Computed values

[PBEsol] Al3Sc [Pm-3m], randomly placed interstitial F atoms, 5.8 per 100 lattice sites (remark: the interstitials may not be on their most stable site): typical F–F nearest-neighbor distance = 4.38 Å, typical nearest-neighbor distance from F to Sc = 2.34 Å, typical nearest-neighbor distance from F to Al = 1.86 Å, typical Sc–Sc nearest-neighbor distance = 4.07 Å, typical nearest-neighbor distance from Sc to Al = 2.80 Å, typical Al–Al nearest-neighbor distance = 2.79 Å
[PBEsol] IrAl [Pm3̄m], fluorine atoms randomly occupying iridium lattice sites, c = 11.8/100 per lattice site, or 24% relative to Ir sites only (remark: the lattice partly rebuilt itself on relaxing; not fully relaxed): typical F–F nearest-neighbor distance = 2.33 Å, typical nearest-neighbor distance from F to Ir = 2.91 Å, typical nearest-neighbor distance from F to Al = 1.90 Å, typical Ir–Ir nearest-neighbor distance = 2.92 Å, typical nearest-neighbor distance from Ir to Al = 2.53 Å, typical Al–Al nearest-neighbor distance = 2.86 Å